When the metal atom (of those within 4 Å) whose 1s level changes most at an O vacancy (charge +2) in amorphous oxide of In and Zn in the atomic ratio 1:3 is calculated with HSE06 ΔSCF on r²SCAN geometries (remark: not checked against measurements; a learned potential made the glass; some sites include a lasting rearrangement of the glass), the 1σ width of the Zn 2p core-level shift (CLS) distribution for the 31 sites where that species is Zn is 0.29 eV.

When the P-4m2 phase of InAlP₂ with silicon substituted for 6.25% of its aluminum atoms (6.8×10²⁰ dopants per cm³) (ordered-alloy model without spin-orbit coupling, periodic arrangement of neutral dopant atoms, undoped bulk r2SCAN cell dimensions) is calculated with TASK on r²SCAN geometries (remark: the same calculation in HSE06 missed its lab check; the sampled k-points may miss some valleys), the height of the Fermi level above the valence band top is 2.630 eV, the optical (conductivity) effective mass of electrons is 0.529 mₑ and the Drude plasma frequency is 1.33 eV.

When the reaction Ru(tmm)(CO)3* → Ru(CO)3* + tmm* on Ru(0001) precovered with 7.5 CO per nm² (1.59 nm² cell, tmm: trimethylenemethane) is calculated with harmonic transition-state theory on rev-vdW-DF2 (remark: this method missed its lab check on clean surfaces' barriers; a lower path may have been missed; only an estimate, as no saddle converged; may be too fast, as any rise to the separated fragments isn't counted), the decadic logarithm of the forward rate coefficient in s⁻¹ at 200 °C is 0.9, the decadic logarithm of the forward rate coefficient in s⁻¹ at 300 °C is 3.0, the decadic logarithm of the forward rate coefficient in s⁻¹ at 400 °C is 4.5 and the log10 of the reactive uptake coefficient at 300 °C, excluding site blocking by the layer is 0.0.

We ran rev-vdW-DF2 on a 2-atom Ir cluster on the bare m-ZrO₂(1̄11) surface (most favorable adsorption geometry found, cluster unreacted with the surface) (remark: the same calculation in r2SCAN+rVV10 missed its lab check; rests on an intact structure that is metastable against reacting with the surface) and found that its binding energy per atom relative to isolated adatoms (positive = bound) is 1.12 eV, its E_(N−1) + E1 − EN (adsorbed clusters and isolated adatom) is 2.24 eV, its energy per metal atom referenced to the bulk phase of the metal is 3.31 eV and its per-atom atomization energy of the supported cluster, to free atoms and the bare surface is 4.39 eV.

We ran ωB97X-D3(BJ) on gaseous Sc(allyl)3⁻ (doublet, anion of: tris(allyl)scandium) and found that its length of the shortest bond between central Sc and ligand C is 2.346 angstrom, its max. central atom-ligand distance d(Sc-C) is 2.492 angstrom, its smallest allyl-Sc-allyl angle is 108 degrees and its largest allyl-Sc-allyl angle is 126 degrees.

We ran RPBE on rescaled r²SCAN geometries on a suspended 0.63 nm diameter [111]-oriented nanowire of TiN (titanium mononitride) in Fm3̄m (modeled as a periodic Ti₁₂N₁₂ cell of 24 atoms) and found that its density of states at the Fermi level is 0.348 states/(eV atom).

When Fe diffusing by the vacancy mechanism in Ti₅Si₃ (pentatitanium trisilicide) in P6₃/mcm (replacing titanium, with a titanium-site vacancy as its partner) is calculated with PBEsol on r²SCAN geometries (remark: not checked against measurements; a lower path may be missing; activation energies built on it missed their lab check), the diffusion barrier along [001] is 2.67 eV, the Em (3D), upper bound is 2.67 eV and the highest transition-state energy among the impurity hops, referenced to the ground-state impurity–vacancy complex is 2.77 eV.

We ran DFT-r2SCAN on Sb on W's site in amorphous W50Si20N30 (mean over sites) (remark: not checked against measurements; a learned potential made the glass; only 1 site gave a value; sites were chosen for an easy hop of the host's atom) and found that its vacancy exchange barrier with a neighboring W vacancy is 1.22 eV.

We ran DD-r²SCAN on a nearest-neighbor Hᵢ–V_N pair in beta-trisilicon tetranitride (N site in a shell of 3 Si, mean radius 1.73 Å, charge states +1 and 0 with net moments of 1 μB and 0 μB respectively, the +1 state being metastable) (remark: one charge is never the lowest (negative U); such values missed their lab check) and found that its vertical emission energy for radiative electron capture at charge state +1 is 3.71 eV and its E_abs for hole photoemission to the valence band from q = +1 (vertical) is 3.24 eV.

When a C dangling bond (backed by three C) near the interface of SiO2 on diamond(111) (0.7 Å into the diamond from interface 2, total charge 0, reaction: C• + H2 → C-H + H) is calculated with LC-ωPBE + transition-state theory with a kT/h prefactor (remark: one path at one site in one model; not checked against measurements), the log10 of the forward rate constant (s⁻¹) from the ZPE-corrected barrier at 125 °C is 6.7, the log10 of the forward rate constant (s⁻¹) from the ZPE-corrected barrier at 400 °C is 9.5, the base-10 logarithm of the reverse rate constant (s⁻¹) including zero-point energy at 125 °C is 4.9 and the base-10 logarithm of the reverse rate constant (s⁻¹) including zero-point energy at 400 °C is 8.4.

When SiCl₂I* dissociation to SiClI* and Cl* on Mo/Si-terminated t-MoSi₂(110) is calculated with r²SCAN+rVV10//rev-vdW-DF2 (remark: not checked against measurements), the reaction energy for separately adsorbed reactants and products is -0.16 eV.

We ran DFT-r2SCAN on an O atom (bonded to 1 In, 1 Ga and 1 Zn; 3.62 Å from the defect) at an O vacancy holding one H (charge -1; as H on metal; the missing O was bonded to 1 In, 2 Ga and 1 Zn; nearest metals Zn at 1.6 Å, Ga at 2.0 Å, Ga at 2.1 Å, In at 2.5 Å and Ga at 2.9 Å) in amorphous In-Ga-Zn oxide (In:Ga:Zn = 2:3:1) (remark: such values missed their lab check; a learned potential made the glass; it may ionize in a larger cell; metals trap two of the electrons, and in HSE06 such forms are almost never as stable as charge +1) and found that its nuclear quadrupole coupling constant C_Q of ¹⁷O is 4.01 MHz and its quadrupolar asymmetry is 0.21.

We ran DFT-HSE06 on the O_As defect in AlAs (aluminium arsenide) (M_tot = 1 μ_B at q = 0, M_tot = 0 μ_B at q = -1) (remark: such energies were too low in their lab check) and found that its vertical electron photoionization energy of the defect in charge state -1 is 1.55 eV and its vertical emission energy for radiative hole capture at charge state -1 is 0.54 eV.

When an ordered monolayer of the alcohol C12H26O (R-OH → RO* + H*, R = dodecyl, H* on a surface anion) on bare wurtzite ZnO(10-10) (4.47 molecules per nm², 3 per cell) is calculated with optB88-vdW on rev-vdW-DF2 geometries (remark: not checked against measurements; protons moved, so the layer isn't quite the equation's product), the SAM formation energy per molecule vs the unfunctionalized surface and gas-phase precursor (negative if exothermic) is -2.75 eV.

When the sublimation In2(C8H15N2)2(Me)4(s) → In2(C8H15N2)2(Me)4(g) (C8H15N2 has SMILES CC(C)(C)N=C1CCC[N-]1) (molecular solid, P21/c, 4 f.u. per primitive cell, assumed isostructural with the aluminum analogue) is calculated with rev-vdW-DF2 (remark: this method missed its lab check on differences between like compounds; the real compound may be bridged, and far less volatile; this functional's sublimation energies depend on the pseudopotentials), the electronic energy change on sublimation (no vibrational terms) is 141.5 kJ/mol, the heat of sublimation at 298 K (approximated as static energy − 2RT) is 136.5 kJ/mol, the cohesive energy of the crystal relative to unrelaxed molecules is 149.6 kJ/mol and the ΔE_intra (crystal conformation → relaxed gas-phase conformation) is -8.2 kJ/mol.

We ran DFT-PBEsol on the band of the Ga-O stretch of OH bonded to Ga (6 modes per cell) on GaAs(110), with one OH on each top Ga and one H on each top As (1.4 nm² cell) and found that its intensity-weighted average harmonic wavenumber is 615 1/cm.

We ran rev-vdW-DF2 on substrate-free 1L 2H-WTe₂ with one Ni adatom (remark: the same atoms are lower as another defect; not checked against measurements) and found that its formation energy for charge state q = 0, with μ_Ni from face-centered cubic Ni is 1.90 eV.

When the W_Hf defect in ordered Hf₀.₅Zr₀.₅O₂ in Pc (polar orthorhombic phase, Hf and Zr in alternate (001) planes, charge -2, spin 1, about C1 symmetry, nucleus: Zr with 7 O at 2.04 to 2.27 Å, 3.42 Å from the atom with the most spin) is calculated with r²SCAN on HSE06 geometries (remark: not checked against measurements; this charge is never the stable one), the CQ(⁹¹Zr) is 18.5 MHz.

When Co migration by the vacancy mechanism in Ni3Si in Pm-3m (on Ni's site, paired with a vacancy of Ni) is calculated with DFT-r2SCAN, the QB(Co, TS) from Bader charge analysis is 0.03 e, the local magnetic moment on Co in the transition state is 1.31 Bohr magnetons, the relaxation volume at the saddle point is -0.8 Å³, the shortest Co-Ni interatomic distance at the saddle point is 2.39 angstrom and the shortest Co-Si interatomic distance at the saddle point is 2.45 angstrom.

We ran LAK on r²SCAN geometries on an O atom (bonded to 1 Ga and 3 Zn at 1.92 to 2.08 Å) in amorphous In-Ga-Zn oxide (In:Ga:Zn = 1:3:6) (defect-free, quenched sample 5) (remark: such values missed their lab check; a learned potential made the glass) and found that its nuclear quadrupole coupling constant C_Q of ¹⁷O is 2.41 MHz.

When gaseous ZrCl3I (name: trichloroiodozirconium) is calculated with binary-encounter-Bethe (BEB) theory on G0W0 levels//ωB97X-D3(BJ) (remark: not checked against measurements), the rate coefficient for ionization by electron impact (Maxwell–Boltzmann distribution, k_BT_e = 2 eV) is 4.8e-16 m³/s, the rate coefficient for ionization by electron impact (Maxwell–Boltzmann distribution, k_BT_e = 3 eV) is 4.4e-15 m³/s, the rate coefficient for ionization by electron impact (Maxwell–Boltzmann distribution, k_BT_e = 5 eV) is 2.9e-14 m³/s and the rate coefficient for ionization by electron impact (Maxwell–Boltzmann distribution, k_BT_e = 10 eV) is 1.5e-13 m³/s.

When O at a vacancy of Cu near Cu on Al's site in Cu2Al3 in P-3m1 (replacing one 2d Al atom) is calculated with DFT-r2SCAN (remark: not checked against measurements), the formation energy relative to that of interstitial O next to a vacancy of Al, vacancy on the 2d Al site is -1.29 eV.

When a Ga atom (bonded to 4 O; 3.92 Å from the defect) at an O vacancy (charge +2; the missing O was bonded to 3 Ga; nearest metals Ga at 1.8 Å, Ga at 2.0 Å, Ga at 2.3 Å, Ga at 2.5 Å and Ga at 3.2 Å) in amorphous oxide of In and Ga in the atomic ratio 1:5 is calculated with DFT-r2SCAN (remark: not checked against measurements; a learned potential made the glass; includes a lasting rearrangement of the glass; without the cell's charged background, about 0.2 eV higher per unit of positive charge; with the core hole its sign may differ), the Ga 1s BE shift (initial state only) vs. mean Ga BE of the defect-free film is 0.26 eV and the initial-state Ga 1s core-level shift (CLS) from the same atom's binding energy in the pristine structure is 0.06 eV.

When an In atom (bonded to 5 O; 3.20 Å from the defect) at interstitial H (charge -1; as H on metal; nearest metals In at 1.8 Å, In at 2.0 Å, Zn at 2.4 Å, Zn at 2.7 Å and In at 3.2 Å) in amorphous In-Ga-Zn-O (In:Ga:Zn = 2:1:2) is calculated with HSE06 on r²SCAN geometries (remark: such values missed their lab check, which had only other elements; a learned potential made the glass; usually not the lowest form at this charge), the quadrupole coupling constant C_Q of ¹¹⁵In is -123 MHz.

We ran r²SCAN-D4/SMD//B3LYP-D4 with 12 explicit outer waters on the reaction [Rh(NH₃)₂(H₂O)₄]³⁺ + NH₃ ⇌ [Rh(NH₃)₃(H₂O)₃]³⁺ + H₂O in aqueous solution (remark: the same calculation in ωB97M-V/SMD missed its lab check; the method's mean absolute error on like measurements is 2.9 log units) and found that its log10 of the stability constant at 25 °C is 7.7.

We ran r²SCAN on HSE06 geometries on a nearest-neighbor Fᵢ–Zn_Ga pair in GaN (gallium(III) nitride) (net charge -1, electron spin 1/2, roughly Cs local symmetry) and found that its total fluorine spin population is 0.07 electrons, its total gallium spin population is -0.02 electrons, its total nitrogen spin population is 0.94 electrons and its total zinc spin population is 0.00 electrons.

We ran DFT-HSE06 on a nearest-neighbor Ti_Hf–Sn_Hf pair in m-hafnium dioxide (charge -1, spin 1/2, about C1 symmetry, nucleus: O with 1 Ti at 2.02 Å and 2 Hf at 2.03 to 2.09 Å, 2.02 Å from the atom with the most spin) and found that its p-projected spin magnetization within the atom's PAW sphere is -0.003 electrons.

We ran DFT-HSE06 on the Li_Ga defect in beta-gallia in C2/m (charge -1, spin 1/2, on the Ga site with 4 O at a mean 1.84 Å, about Cs symmetry, nucleus: Ga with 4 O at 1.83 to 1.86 Å, 4.27 Å from the atom with the most spin) and found that its ⁶⁹Ga nuclear quadrupole coupling eQV_zz/h is 15.7 MHz, its η_EFG is 0.76 and its local spin population from Voronoi analysis is -0.001 electrons.

When the aqueous oxidation of the Si-H bond of SiH2(SiH3)-H (a cluster model of silicon) by H2O2 with NH3 (3 further explicit waters, etchant at 1 mol/L, its parts already together, multistep oxidation) is calculated with ωB97M-V/SMD//B3LYP-D4 (remark: this method missed its lab check), the overall free-energy barrier ΔG‡ (25 °C, largest climb from the reactants or any earlier minimum) is 112.7 kJ/mol and the log10 of the per-bond transition state theory rate in s⁻¹ at 25 °C with 1 M preformed etchant complex is -7.0.

We ran PBEsol on HSE06 geometries on an O vacancy (charge +2; 5.2 Å into the amorphous In3GaZn2O8 from the interface; nearest its centre are Zn at 1.7 Å, O at 1.8 Å and Zn at 2.1 Å) in a stack of Al₂O₃ on In₃GaZn₂O₈ (both amorphous) (remark: atoms' shifts narrowly missed their lab check; one small model of the interface; includes a wider rearrangement of the stack) and found that its initial-state O 1s core-level shift (CLS) in binding energy due to the defect for a single atom at 3.2 Å from its centre (higher in value of 2 inequivalent sites there) is 0.38 eV, its change in initial-state O 1s binding energy caused by the defect at one atom 3.5 Å from its centre is 0.24 eV, its change in initial-state Ga 2p binding energy caused by the defect at one atom 3.5 Å from its centre is 0.29 eV, its change in initial-state O 1s binding energy caused by the defect at one atom 3.6 Å from its centre is 0.40 eV and its change in initial-state Zn 2p binding energy caused by the defect at one atom 3.6 Å from its centre is 0.41 eV.

When one adsorbed Mn atom on an Fe(100) substrate is calculated with RPBE (remark: the same calculation in r2SCAN+rVV10 missed its lab check on metal adatoms; functionals disagree on its spin), the adatom adsorption energy, E_ads = E(slab+atom) − E(slab) − E(atom) is -2.382 eV.

We ran LAK on r²SCAN geometries on an In atom (bonded to 6 O at 2.09 to 2.35 Å) in amorphous oxide of In and Ga in the atomic ratio 1:1 (sample 7, generated by quenching, no defect introduced) (remark: such values missed their lab check, which had only other elements; a learned potential made the glass) and found that its quadrupole coupling constant C_Q of ¹¹⁵In is -197 MHz.